FeAlO3 in Pna21; r2SCAN+U; √⟨u²⟩ per Cartesian component for Fe at 0 K 0.038 Å; √⟨u²⟩ per Cartesian component for Al at 0 K 0.043 Å; √⟨u²⟩ per Cartesian component for O at 0 K 0.052 Å
CaNiP₂O₇ in P1̄; r2SCAN+U; √⟨u²⟩ per Cartesian component for Ca at 0 K 0.051 Å; √⟨u²⟩ per Cartesian component for Ni at 0 K 0.041 Å; √⟨u²⟩ per Cartesian component for P at 0 K 0.040 Å; √⟨u²⟩ per Cartesian component for O at 0 K 0.057 Å
Y(SeO4)F in C2/m; DFT (r2SCAN); √⟨u²⟩ per Cartesian component for Y at 0 K 0.037 Å; √⟨u²⟩ per Cartesian component for Se at 0 K 0.035 Å; √⟨u²⟩ per Cartesian component for O at 0 K 0.065 Å; √⟨u²⟩ per Cartesian component for F at 0 K 0.068 Å
YAlO₂S in P4mm; DFT (r2SCAN); √⟨u²⟩ per Cartesian component for Y at 0 K 0.034 Å; √⟨u²⟩ per Cartesian component for Al at 0 K 0.044 Å; √⟨u²⟩ per Cartesian component for O at 0 K 0.051 Å; √⟨u²⟩ per Cartesian component for S at 0 K 0.048 Å
potassium nickel arsenide (K₂NiAs₂) in Cmcm; r2SCAN+rVV10; √⟨u²⟩ per Cartesian component for K at 0 K 0.066 Å; √⟨u²⟩ per Cartesian component for Ni at 0 K 0.051 Å; √⟨u²⟩ per Cartesian component for As at 0 K 0.048 Å
Li5NbO5 in C2/c; DFT (r2SCAN); √⟨u²⟩ per Cartesian component for Li at 0 K 0.083 Å; √⟨u²⟩ per Cartesian component for Nb at 0 K 0.033 Å; √⟨u²⟩ per Cartesian component for O at 0 K 0.059 Å
PdBi in P63/mmc; DFT (r2SCAN); √⟨u²⟩ per Cartesian component for Pd at 0 K 0.042 Å; √⟨u²⟩ per Cartesian component for Bi at 0 K 0.035 Å
double perovskite Eu₂HoTaO₆; DFT (r2SCAN); √⟨u²⟩ per Cartesian component for Eu at 0 K 0.036 Å; √⟨u²⟩ per Cartesian component for Ho at 0 K 0.029 Å; √⟨u²⟩ per Cartesian component for Ta at 0 K 0.027 Å; √⟨u²⟩ per Cartesian component for O at 0 K 0.059 Å
Zn₃SeS₂ in Cc; DFT (r2SCAN); √⟨u²⟩ per Cartesian component for Zn at 0 K 0.047 Å; √⟨u²⟩ per Cartesian component for Se at 0 K 0.041 Å; √⟨u²⟩ per Cartesian component for S at 0 K 0.049 Å
manganese vanadium selenide (MnV₄Se₈) in F4̄3m; DFT (r2SCAN); √⟨u²⟩ per Cartesian component for Mn at 0 K 0.046 Å; √⟨u²⟩ per Cartesian component for V at 0 K 0.043 Å; √⟨u²⟩ per Cartesian component for Se at 0 K 0.041 Å
Rb₂Pt(IO₃)₆ in R3̄; DFT (r2SCAN); √⟨u²⟩ per Cartesian component for Rb at 0 K 0.051 Å; √⟨u²⟩ per Cartesian component for Pt at 0 K 0.029 Å; √⟨u²⟩ per Cartesian component for I at 0 K 0.036 Å; √⟨u²⟩ per Cartesian component for O at 0 K 0.066 Å
palladium selenide (PdSe₂) in P2₁/c; r2SCAN+rVV10; √⟨u²⟩ per Cartesian component for Pd at 0 K 0.041 Å; √⟨u²⟩ per Cartesian component for Se at 0 K 0.042 Å
manganese aluminum silicide (MnAlSi) in I4mm; DFT (r2SCAN); √⟨u²⟩ per Cartesian component for Mn at 0 K 0.034 Å; √⟨u²⟩ per Cartesian component for Al at 0 K 0.046 Å; √⟨u²⟩ per Cartesian component for Si at 0 K 0.045 Å
NH4In(C2O4)2·2H2O in P6222; r2SCAN+rVV10; √⟨u²⟩ per Cartesian component for N at 0 K 0.089 Å; √⟨u²⟩ per Cartesian component for H at 0 K 0.157 Å; √⟨u²⟩ per Cartesian component for In at 0 K 0.039 Å; √⟨u²⟩ per Cartesian component for C at 0 K 0.058 Å; √⟨u²⟩ per Cartesian component for O at 0 K 0.073 Å
DyMoO4F in P21/c; DFT (r2SCAN); √⟨u²⟩ per Cartesian component for Dy at 0 K 0.031 Å; √⟨u²⟩ per Cartesian component for Mo at 0 K 0.034 Å; √⟨u²⟩ per Cartesian component for O at 0 K 0.061 Å; √⟨u²⟩ per Cartesian component for F at 0 K 0.063 Å
Th₂N₂Se in P3̄m1; DFT (r2SCAN); √⟨u²⟩ per Cartesian component for Th at 0 K 0.026 Å; √⟨u²⟩ per Cartesian component for N at 0 K 0.056 Å; √⟨u²⟩ per Cartesian component for Se at 0 K 0.041 Å
cubic BaF2 in Fm-3m; DFT (r2SCAN); √⟨u²⟩ per Cartesian component for Ba at 0 K 0.037 Å; √⟨u²⟩ per Cartesian component for F at 0 K 0.067 Å
pyrite-type PtAs₂; DFT (r2SCAN); √⟨u²⟩ per Cartesian component for Pt at 0 K 0.026 Å; √⟨u²⟩ per Cartesian component for As at 0 K 0.034 Å
ordered Rb₁.₅K₀.₅TlCl₃ in C2/m; r2SCAN+rVV10; √⟨u²⟩ per Cartesian component for Rb at 0 K 0.057 Å; √⟨u²⟩ per Cartesian component for K at 0 K 0.067 Å; √⟨u²⟩ per Cartesian component for Tl at 0 K 0.048 Å; √⟨u²⟩ per Cartesian component for Cl at 0 K 0.070 Å
Tb3SbO7 in Cmcm; DFT (r2SCAN); √⟨u²⟩ per Cartesian component for Tb at 0 K 0.032 Å; √⟨u²⟩ per Cartesian component for Sb at 0 K 0.027 Å; √⟨u²⟩ per Cartesian component for O at 0 K 0.056 Å
Ga₂(HPO₃)₃ in P6₃/m; DFT (r2SCAN); √⟨u²⟩ per Cartesian component for Ga at 0 K 0.041 Å; √⟨u²⟩ per Cartesian component for H at 0 K 0.129 Å; √⟨u²⟩ per Cartesian component for P at 0 K 0.043 Å; √⟨u²⟩ per Cartesian component for O at 0 K 0.061 Å
Na3VF6 in P21/c; r2SCAN+U; √⟨u²⟩ per Cartesian component for Na at 0 K 0.068 Å; √⟨u²⟩ per Cartesian component for V at 0 K 0.042 Å; √⟨u²⟩ per Cartesian component for F at 0 K 0.068 Å
tungsten chloride (WCl₄) in P1̄; r2SCAN+U+rVV10; √⟨u²⟩ per Cartesian component for W at 0 K 0.036 Å; √⟨u²⟩ per Cartesian component for Cl at 0 K 0.060 Å
ordered ZnTe₀.₅Se₀.₅ in R3m; r2SCAN+rVV10; √⟨u²⟩ per Cartesian component for Zn at 0 K 0.049 Å; √⟨u²⟩ per Cartesian component for Te at 0 K 0.039 Å; √⟨u²⟩ per Cartesian component for Se at 0 K 0.043 Å
intermetallic TbCr₄Al₈ in I4/mmm; DFT (r2SCAN); √⟨u²⟩ per Cartesian component for Tb at 0 K 0.034 Å; √⟨u²⟩ per Cartesian component for Cr at 0 K 0.041 Å; √⟨u²⟩ per Cartesian component for Al at 0 K 0.052 Å
lead sulfide (PbS) in P6₃mc; r2SCAN+rVV10; √⟨u²⟩ per Cartesian component for Pb at 0 K 0.040 Å; √⟨u²⟩ per Cartesian component for S at 0 K 0.061 Å
Sr2CrNbO6 in C2/m; r2SCAN+U; √⟨u²⟩ per Cartesian component for Sr at 0 K 0.041 Å; √⟨u²⟩ per Cartesian component for Cr at 0 K 0.034 Å; √⟨u²⟩ per Cartesian component for Nb at 0 K 0.030 Å; √⟨u²⟩ per Cartesian component for O at 0 K 0.058 Å
calcium molybdenum oxide (CaMoO₄) in I4₁/amd; DFT (r2SCAN); √⟨u²⟩ per Cartesian component for Ca at 0 K 0.049 Å; √⟨u²⟩ per Cartesian component for Mo at 0 K 0.036 Å; √⟨u²⟩ per Cartesian component for O at 0 K 0.067 Å
magnesium manganese antimonide (Mg₅MnSb₄) in P3m1; r2SCAN+rVV10; √⟨u²⟩ per Cartesian component for Mg at 0 K 0.067 Å; √⟨u²⟩ per Cartesian component for Mn at 0 K 0.053 Å; √⟨u²⟩ per Cartesian component for Sb at 0 K 0.043 Å
manganese hafnium tin oxide (MnHfSnO₆) in P4₂nm; r2SCAN+U; √⟨u²⟩ per Cartesian component for Mn at 0 K 0.034 Å; √⟨u²⟩ per Cartesian component for Hf at 0 K 0.028 Å; √⟨u²⟩ per Cartesian component for Sn at 0 K 0.029 Å; √⟨u²⟩ per Cartesian component for O at 0 K 0.053 Å
Rb₂ScSi₄O₁₀F in I4/m; DFT (r2SCAN); √⟨u²⟩ per Cartesian component for Rb at 0 K 0.048 Å; √⟨u²⟩ per Cartesian component for Sc at 0 K 0.040 Å; √⟨u²⟩ per Cartesian component for Si at 0 K 0.041 Å; √⟨u²⟩ per Cartesian component for O at 0 K 0.062 Å; √⟨u²⟩ per Cartesian component for F at 0 K 0.069 Å
potassium europium palladium oxide (KEuPdO₃) in C2/m; DFT (r2SCAN); √⟨u²⟩ per Cartesian component for K at 0 K 0.058 Å; √⟨u²⟩ per Cartesian component for Eu at 0 K 0.033 Å; √⟨u²⟩ per Cartesian component for Pd at 0 K 0.033 Å; √⟨u²⟩ per Cartesian component for O at 0 K 0.061 Å